Calculated properties

r2SCAN+rVV10 predicts that a surface Al atom (bonded to 4 O, and to O of the adsorbate; 1.8 Å below the adsorbate-free surface's top heavy atom) beside intact adsorbed BuPO3H2 on a-Al<sub>2</sub>O<sub>3</sub> functionalized with OH at 7.2 groups/nm² (adsorbate coverage of 0.45 per nm²) (remark: one small patch, and a learned potential made the glass; the surface is metastable, as it has a lower form) has a shortest Al-O bond distance of 1.83 Å, a max. Al-O bond distance of 1.99 Å and a r(Al_surf–O_ads) of 1.85 Å.